compound & space group & case & theory & remark & result \\
\hline
atomic C adsorbed on Ru(0001) precovered with 5.9 CO per nm² & - & 1.02 nm² cell & rev-vdW-DF2 & - & Bader net charge Q_ads -0.60 e; work function change upon adsorption, ΔΦ 0.03 eV; highest harmonic vibrational frequency of the adsorbate 579 1/cm \\
TiSi2 (titanium disilicide) & Cmcm, orthorhombic & F at an interstitial site, lowest-energy site, F coordinated by 1 Si and 2 Ti, F from HF with H2 as by-product & DFT (r2SCAN) & not checked against measurements & heat of solution without zero-point correction 3.18 eV; dissolution energy including zero-point vibrational energy 3.13 eV \\
gaseous AuH⁺ & - & doublet, cation of: gold monohydride & ωB97X-D3(BJ) & - & ZPE 0.138 eV; harmonic frequency ω_e 2234 1/cm \\
HCHO on an amorphous Al2O3 film surface with [OH] = 7.2 nm⁻² & - & molecular adsorption, coverage 0.90 nm⁻² & HSE06-D3//r²SCAN+rVV10 & not checked against measurements; one small patch, and a learned potential made the glass; the surface is metastable, as it has a lower form; at best metastable, as a reacted form is lower in r2SCAN+rVV10 & E_ads (negative for stable adsorption) -0.84 eV \\
Cl overlayer of adatoms on Al-terminated Al3Ti(110) & - & 1.4 nm² surface supercell & rev-vdW-DF2 & not checked against measurements; lies above a mixture of thinner and denser layers in rev-vdW-DF2 & average formation energy per adsorbate at a coverage of 5.7 nm⁻², relative to gas-phase Cl2 -2.21 eV \\
(111) surface of germanium with every outermost atom terminated by a single hydrogen atom & - & etch step (*Ge)SiH2F + H2O(g) → *GeH + SiH2F(OH)(g) (H2O breaking the last Si-Ge back bond), 1.25 nm² supercell & RPBE//r²SCAN+rVV10 & not checked against measurements & energy change on adsorption of the intact reactant (negative if bound) 0.11 eV; energy of reaction for infinitely separated reactants and products -0.78 eV; energy change on forming the adsorbed products from the separated reactants -0.65 eV; desorption energy E_des of the volatile product -0.13 eV \\
monoclinic hafnium oxide & P21/c, monoclinic & Ti dopant on a Hf site, charge state q = 0 & DFT (r2SCAN) & - & shortest Ti–O interatomic distance 1.89 Å; k_stretch(Ti–O) for the nearest O 7.6 eV/Å²; distance between Ti and its 2nd closest neighboring O atom 1.93 Å; radial Ti–O force constant k_r (2nd closest neighbouring O atom) 4.9 eV/Å²; interatomic distance r(Ti–O) to the 3rd closest O atom 2.03 Å; spring constant for stretching between titanium and the 3rd closest oxygen atom 2.5 eV/Å² \\
gas-phase dissociative electron attachment e⁻ + tmeda → (CH3)2NCHCH2N(CH3)2⁻ + H & - & parent molecule: tetramethylethylenediamine & ωB97M-V//ωB97X-D3(BJ) & not checked against measurements & thermodynamic energy threshold E_thr at 0 K 3.81 eV \\
MoO2I2 + N2H4 → MoO2(NH2NH)I + HI (gas-phase protonolysis) & - & - & transition-state theory with Eckart tunneling on ωB97M-V//ωB97X-D3(BJ) & this method missed its lab check on rates & log10(k_∞/cm³ molecule⁻¹ s⁻¹) at 100 °C -15.3; log10(k_∞/cm³ molecule⁻¹ s⁻¹) at 200 °C -15.3; log10(k_∞/cm³ molecule⁻¹ s⁻¹) at 300 °C -15.2; log10(k_∞/cm³ molecule⁻¹ s⁻¹) at 400 °C -15.2 \\
amorphous Ga-Zn oxide (Ga:Zn = 5:1) & - & O atom (bonded to 1 Ga and 3 Zn; 2.85 Å from the defect) at an O vacancy holding two H (charge 0; as two H on metals; the missing O was bonded to 2 Ga and 2 Zn; nearest metals Zn at 1.8 Å, Ga at 2.0 Å, Ga at 2.1 Å, Zn at 2.3 Å and Ga at 3.3 Å) & HSE06 on r²SCAN geometries & such values missed their lab check; a learned potential made the glass; the sign means little, as η is near 1 & NQCC C_Q for ¹⁷O 3.62 MHz \\
gas-phase protonolysis TS for ScCl3 + HCOOH → Sc(HCOO)Cl2 + HCl & - & on the singlet potential energy surface & ωB97X-D3(BJ) & - & Sc···Cl separation in the bond undergoing cleavage 2.57 Å; Mayer bond order of the breaking Sc–Cl bond 0.47; H···O separation in the bond undergoing cleavage 1.56 Å; Mayer bond order of the breaking H–O bond 0.11; incipient Sc–O bond distance 2.06 Å; Sc–O Mayer bond order (forming bond) 0.81 \\
zinc-blende SiGe & - & H at an interstitial site next to the Si vacancy, ordered alloy, charge state -1, S = 1, approximate C3v symmetry & PBEsol on HSE06 geometries & - & combined contribution of all germanium atoms to the net spin magnetisation 1.17 electrons; combined contribution of all hydrogen atoms to the net spin magnetisation 0.05 electrons; combined contribution of all silicon atoms to the net spin magnetisation 0.78 electrons \\